Computed values

- L10 FePt (110), 3.8 Å film: WC magnetic moment 1.78 μB per atom
- orthorhombic Mo₂GeSi₃ (Amm2): DFT (PBEsol) formation energy from the elements -0.49 eV atom⁻¹
- trigonal In₂Ga₂STe₃ (P3m1), Mg dopant on an In site (MgIn) (next to 1 In and 3 S), 12.5% Mg: DFT (LDA) (remark: doubtful) total spin moment per cell 0.256 Bohr magnetons, largest local spin magnetic moment μ_spin 0.010 Bohr magnetons
- monoclinic Pt₂GeSi (010) (P2₁/m), 7.4 Å film: DFT (PBE) surface energy per unit area 1.23 J m⁻²
- 1T-TiSe₂, Nb dopant on a Ti site (NbTi), under -3.6% of biaxial strain in the (0001) plane, 1 in 9: PBE+D3(BJ) D(E) averaged from about 0.4 eV below to about 0.4 eV above EF 0.384 states/eV per atom
- orthorhombic Ge₃Si₃N₈ (Imm2), neutral Ge-on-Si antisite defect (GeSi) (6-fold site), 28-atom cell: PBE0@PBE calculated maximum gap around the Fermi energy 3.935 eV, calculated E_gap (HOMO-LUMO) 3.935 eV
- ZnSiN2 (R-3m), (11-20) surface, 8.5 Å film: HSE06@PBE calculated smallest direct gap 2.498 eV
- cubic intermetallic TaTi₃ (Fm3̄m): MACE-MPA-0 (machine-learned potential) volume per atom 17.2 Å^3/atom
- Mg3Zn2O5 (C2/m), (100) surface, 17.3 Å film: DFT (PBEsol) ionization potential 4.18 eV
- InGa5P3Sb3 (Cm): hybrid DFT (HSE06) calculated E_gap 0.81 eV
- trigonal MgHgZnS₃ (magnesium mercury zinc sulfide) (P3m1): DFT (PBEsol) volume per atom 22.4 Å^3/atom
- vacancy-ordered double perovskite Cs2SnCl6 (Fm-3m), (111) surface, 6.0 Å film: HSE06@PBE ionization potential 7.79 eV
- Hf2ZrGeO8 (P2/m), neutral Li interstitial, 24-atom cell, from the pure elements: DFT (PBEsol) defect formation enthalpy ΔHf -0.62 eV
- orthorhombic intermetallic Au₃Bi (100) (Pmmn), 4.6 Å film: PBE+D4 (remark: doubtful) D(E) averaged from about 0.2 eV below to about 0.2 eV above EF 0.309 states/eV per atom
- rhombohedral Cu₅NiO₈ (copper nickel oxide) (R3̄m): DFT (PBEsol) D(E) averaged from about 0.4 eV below to about 0.4 eV above EF 0.772 states/eV per atom, spin polarisation in the vicinity of the Fermi level 9.00 %, largest local spin magnetic moment μ_spin 0.430 Bohr magnetons, excess enthalpy over a mechanical mixture of Fd3̄m Ni₃O₄ and Fd3̄m Cu₃O₄ -37.88 meV atom⁻¹
- tetragonal BaAl₂Te₄ (barium aluminum telluride) (I422), (100) surface, 12.7 Å film: DFT (PBEsol) electron affinity 3.62 eV
- tetragonal NiIrGe (nickel iridium germanide) (P4/nmm), Co dopant on a Ni site (CoNi), 12.5% Co: DFT (PBEsol) spin polarisation in the vicinity of the Fermi level -6.32 %, total spin moment per cell 1.469 Bohr magnetons, largest local spin magnetic moment μ_spin 0.928 Bohr magnetons
- YCI, Br substituting for I in a sheet, 1 in 8: revPBE D(E) averaged from about 0.4 eV below to about 0.4 eV above EF 0.237 states/eV per atom
- tetragonal ZrTiN₂ (zirconium titanium nitride) (P4/mmm), (110) surface, 6.7 Å film: DFT (PBEsol) (remark: doubtful: it includes the strain energy of another functional's geometry) surface energy per unit area 1.48 J m⁻²
- monoclinic La₄S₅O (Cm): DFT (PBE) wavenumber of the lowest-lying optical phonon at the Brillouin zone centre (negative if imaginary) 60.64 cm-1, orientationally averaged electronic relative permittivity εr,∞ 6.243, directionally averaged long-wavelength refractive index 2.499
- BaCu2PAs (I4mm), (100) surface, 8.2 Å film: WC (remark: doubtful) D(E) averaged from about 0.2 eV below to about 0.2 eV above EF 0.445 states/eV per atom
- monoclinic LiCa₄GaAs₄ (lithium calcium gallium arsenide) (Cm), (010) surface, 8.5 Å film: DFT (PBE) ⟨dNN⟩ 2.643 Å, geometric slab thickness excluding atomic radii 6.872 Å, smallest interatomic separation 2.367 Å
- orthorhombic TaWMoN₃ (tantalum tungsten molybdenum nitride) (Pmn2₁), neutral N vacancy defect (VN) (next to 2 Mo, 3 Ta and 1 W), 24-atom cell: LAK D(E) averaged from about 0.4 eV below to about 0.4 eV above EF 0.363 states/eV per atom
- LiZnSb (F-43m): HSE06@PBE calculated E_gap 1.38 eV